We ran r2SCAN on interstitial carbon (C_i) in rhombohedral KPt4 (No. 166) and found that its interstitial carbon binding energy is -0.71 eV, its effective volume of one added carbon atom is 21.7 Å3 and its change in total cell magnetisation on addition of one carbon atom is 0.00 Bohr magnetons.
We ran HSE06 on triclinic CuZn14Ga3Al6TaV7N32 (No. 1) and found that its calculated E_gap is 2.15 eV.
When triclinic Ba13Nb14O42 (No. 2) is calculated with r2SCAN, the density ρ is 6.53 g/cm3, the signed distance to the hull of all other phases (positive above) is 0 meV/atom, the E_coh is 6.54 eV/atom and the total density of states (TDOS) at EF is 0.24 per eV per atom.
We ran r2SCAN+U on orthorhombic Fe2RhBO6 (No. 19) and found that its modulus of rigidity is 93 GPa and its E is 243 GPa.
We ran HSE06 on orthorhombic CuAl2O3(OH) (No. 31) and found that its calculated E_gap is 4.04 eV.
We ran G0W0 with spin-orbit coupling on Zn2AlAsSe2 (Imm2) and found that its calculated E_gap is 2.70 eV.
When the (0001) surface of Li2Mg3W5N10 (R3m) is calculated with the study of adsorption in HSE06 (starting from r2SCAN's structures) (remark: on one of two sides that nearly tie), the DFT-HSE06 adsorption energy of atomic hydrogen is -1.57 eV, the DFT-HSE06 adsorption energy of atomic chlorine is -0.04 eV and the E_ads(H) − E_ads(Cl) (HSE06) is -1.54 eV.
We ran r2SCAN on tetragonal NaThPd6 (No. 123) and found that its bulk modulus K is 123 GPa.